- monoclinic HfO2, tin-on-hafnium substitution paired with a titanium-on-hafnium substitution (SnHf–TiHf), charge 0: r²SCAN net Bader charge of one oxygen atom located 3.1 Å from the centre of the defect -1.34 e, net Bader charge of one hafnium atom located 3.2 Å from the centre of the defect 2.65 e, O Bader charge averaged over 2 atoms located 3.3 Å from the center of the defect -1.33 e, net Bader charge of one oxygen atom located 3.8 Å from the centre of the defect -1.32 e, net Bader charge of one oxygen atom located 4.0 Å from the centre of the defect -1.34 e, net Bader charge of one hafnium atom located 4.4 Å from the centre of the defect 2.65 e
- bare a-Al2O3 surface, surface O atom (bonded to 2 Al, and to Ti of the adsorbate; 0.2 Å above the adsorbate-free surface's top heavy atom) beside intact adsorbed TiCl4, coverage 0.90 per nm²: r2SCAN on r2SCAN+rVV10 geometries (remark: one small patch, and a learned potential made the glass; at best metastable, as a reacted form is lower) Bader charge on O in the ground state -1.45 e, final-state partial charge on O from Bader analysis, including the charge of the core hole -0.88 e
- β-Ga2O3 (C2/m), Zn on Ga's site next to a vacancy of O, charge +1, on the O site with 3 Ga at 1.84 to 1.94 Å and the Ga site with 4 O at 1.84 to 1.87 Å: r²SCAN net Bader charge of one oxygen atom located 3.6 Å from the centre of the defect -1.30 e, net Bader charge of one oxygen atom located 3.7 Å from the centre of the defect -1.30 e, net Bader charge of one oxygen atom located 3.8 Å from the centre of the defect -1.30 e, O Bader charge averaged over 2 atoms located 3.9 Å from the center of the defect -1.31 e, net Bader charge of one oxygen atom located 4.0 Å from the centre of the defect -1.30 e, net Bader charge of one gallium atom located 4.2 Å from the centre of the defect 1.90 e
- dehydrated amorphous SiO2 surface exposing strained silicon atoms and bearing 1.4 free OH groups per square nanometer, O atom (bonded to O, and to Si of the surface) of intact adsorbed O3, coverage 0.69 per nm²: r2SCAN on r2SCAN+rVV10 geometries (remark: one small patch, and a learned potential made the glass; the surface is metastable, as it has a lower form; less sure, as electrons probably drifted into a level that the hole pulls down) final-state partial charge on O from Bader analysis, including the charge of the core hole -0.46 e, gain in QTAIM electron population of the adsorbate due to the core hole (exaggerates the charge transfer) 0.57